DFT results

The reaction Si-CH3 + NH3 → Si-NH2 + CH4 of one molecule with one Si-CH3 bond in amorphous SiC:H with a hydrogen content of 42 at.% (simulation cell Si40C44H60) (at one 1.86 Å bond picked for a low product, with the attacked Si bonded to 4 C, and the leaving C to 3 H and 1 Si at angles of 107°, 113° and 114° to the bond) was studied in r2SCAN on r2SCAN+rVV10 geometries (remark: not checked against measurements; the glass is a bond-switching model), where its ΔE(free molecule + empty glass → pre-reaction complex) equals 0.64 eV.
Within rev-vdW-DF2 on r2SCAN+rVV10 geometries, the reaction Si-CH3 + NH3 → Si-NH2 + CH4 of one molecule with one Si-CH3 bond in amorphous SiCN:H with a hydrogen content of 39 at.% (simulation cell Si36N22C28H54) (one representative site, d(Si–C) = 1.87 Å, attacked Si bound to 1 N + 3 C, leaving C to 3 H + 1 Si, ∠Si–C–X = 105°, 113°, 116°) (remark: not checked against measurements; the glass is a bond-switching model) is found to have a ΔE(free molecule + empty glass → pre-reaction complex) of 1.36 eV.
The reaction P-O + NH3 → P-NH2 + H-O of one molecule with one P-O bond in Si28B6P4O75 model of BPSG with three B and two P for every 14 Si (at one 1.56 Å bond selected for a low transition-state energy, attacked P coordinated by 4 O, leaving O by 1 B and 1 P, P–O–B angle 110°) was studied in rev-vdW-DF2 on r2SCAN+rVV10 geometries (remark: not checked against measurements; the glass is a bond-switching model; other bonds change too; includes a lasting rearrangement of the glass), where its ΔE(free molecule + empty glass → pre-reaction complex) equals -0.29 eV.
Within r2SCAN+rVV10, the reaction Si-CH3 + NH3 → Si-NH2 + CH4 of one molecule with one Si-CH3 bond in organosilicate glass (SiCOH) with two methyl groups to three Si (modelled as Si27C18O45H54) (at one 1.83 Å bond picked for a low transition state, with the attacked Si bonded to 3 O and 1 C, and the leaving C to 3 H and 1 Si at angles of 110°, 110° and 112° to the bond) (remark: not checked against measurements; the glass is a bond-switching model) is found to have a ΔE(free molecule + empty glass → pre-reaction complex) of 0.30 eV.
Within r2SCAN on r2SCAN+rVV10 geometries, the reaction P=O + NH3 → P(NH2)-OH of one molecule with one P=O bond in phosphosilicate glass with one P to eight Si (modelled as Si32P4O74) (at one 1.45 Å bond picked as typical, with the attacked P bonded to 4 O, and the double bond's O to 1 P) (remark: not checked against measurements; the glass is a bond-switching model) is found to have a ΔE(free molecule + empty glass → pre-reaction complex) of -0.22 eV.